Calculated properties

Crystal & Space group & Theory & Centre of the most intense infrared absorption band [1/cm] & Integrated molar absorption coefficient of the strongest IR band [km/mol] & Total integrated IR intensity [km/mol] & Maximum polar LO phonon wavenumber [1/cm] \\
\hline
orthorhombic Ba2YScS5 & Cmc21, No. 36 & r2SCAN+rVV10 and r2SCAN & 198 & 564 & 4402 & 409 \\
orthorhombic AuScSnS3 & Pnma, No. 62 & r²SCAN & 230 & 782 & 3780 & 376 \\
tetragonal Ga2SiSe & I-42d, No. 122 & r²SCAN & 188 & 270 & 784 & 416 \\
monoclinic MnSb2S4 & - & r2SCAN+rVV10 and PBEsol+U & 140 & 971 & 4384 & 335 \\
hexagonal NaNbO2 & P63/mmc, No. 194 & r²SCAN & 451 & 1027 & 1423 & 704 \\
tetragonal Cs3MnF7 & P4/mbm, No. 127 & r2SCAN+U and HSE06 & 604 & 1083 & 2339 & 659 \\
rhombohedral Sr3La4O9 & R3, No. 146 & r²SCAN & 285 & 3876 & 13709 & 598 \\
monoclinic AlNbO4 & P2/c, No. 13 & r²SCAN & 514 & 1070 & 7947 & 875 \\
Ag3ZrF7 & Cm & r²SCAN & 437 & 549 & 2892 & 554 \\
orthorhombic LuY7O12 & I212121, No. 24 & r²SCAN & 365 & 2113 & 16542 & 622 \\
monoclinic BaMnB2O5 & P21/c, No. 14 & r2SCAN+U and HSE06 & 1113 & 1530 & 6690 & 1470 \\
orthorhombic SrLa3MgAlO8 & Amm2, No. 38 & r²SCAN & 225 & 2117 & 11680 & 751 \\
CuAlGeS4 & I-4 & r²SCAN & 368 & 639 & 2238 & 468 \\
monoclinic Ca2InSbO6 & P21/c, No. 14 & r²SCAN & 398 & 991 & 7208 & 726 \\
rhombohedral MnGe(SO4)3 & R3c, No. 161 & r2SCAN+U and HSE06 & 935 & 2068 & 13134 & 1324 \\
tetragonal La2ZnTi3O10 & I-4m2, No. 119 & r²SCAN & 224 & 6061 & 25572 & 842 \\